| Formula | System | Theory | Remark | Reaction energy of the ligand's uptake [eV] |
|---|---|---|---|---|
| fluorine-terminated m-ZrO2(-111) with a F surface density of 18.0 nm⁻² | reaction Zr(OH)3* + F* + H2O(g) → Zr(OH)4* + HF(g) at a top Zr atom (originally bonded to 6 F; already out on the surface, 6.4 Å from its lattice site), rebuilt surface structure, A_cell = 1.33 nm² | ωB97M-V//r²SCAN+rVV10 | not checked against measurements; a state may be metastable; includes a rearrangement of the surface; the surface has many rebuilt forms, and lower ones may exist; the surface is metastable, as it has a lower form | 0.24 |
| α-AlF3(01-12) with an added AlF3 monomer | reaction Al* + F* + CH3COOH(g) → Al(CH3COO)* + HF(g) at the added Al atom (originally bonded to 5 F), lateral cell area of 1.92 nm² | RPBE//r²SCAN+rVV10 | not checked against measurements; a state may be metastable | -0.13 |
| amorphous ZrF4 | reaction ZrBr3* + F* + SiBr4(g) → ZrBr4* + SiFBr3(g) at a top Zr atom (originally bonded to 6 F), 1.39 nm² cell | r²SCAN+rVV10 | not checked against measurements; a state may be metastable; one site of one small amorphous model | 0.18 |
| fluorinated α-Al2O3(0001), with 10.2 F per nm² | reaction Al(NMe2)2* + F* + HNMe2(g) → Al(NMe2)3* + HF(g) at a top Al atom (originally bonded to 3 F and 3 O), in a rebuilt form of the surface, 1.37 nm² cell | rev-vdW-DF2//r²SCAN+rVV10 | not checked against measurements; a state may be metastable; the surface has many rebuilt forms, and lower ones may exist | 1.59 |
| HfF4(100) with one added HfF4 unit | reaction Hf(OCH3)2* + F* + CH3OH(g) → Hf(OCH3)3* + HF(g) at the added Hf atom (originally bonded to 6 F), 1.52 nm² cell | RPBE//r²SCAN+rVV10 | not checked against measurements | 0.07 |
| (111)-oriented bixbyite Y2O3 with a clean surface | reaction YCl3* + TMEDA(g) → YCl3(TMEDA)* (TMEDA = tetramethylethylenediamine) at a top Y atom (originally bonded to 5 O), lateral cell area of 1.94 nm² | HSE06-D3(BJ)//r²SCAN+rVV10 | not checked against measurements; a state may be metastable | -0.78 |